* cubic CsRb₂Bi (Fm3̄m, #225): r2SCAN with spin-orbit coupling E_inv (r2SCAN, negative for inverted bands) 0.65 eV
* cubic HfRuTe (F4̄3m, #216): r2SCAN with spin-orbit coupling E_inv (r2SCAN, negative for inverted bands) 0.48 eV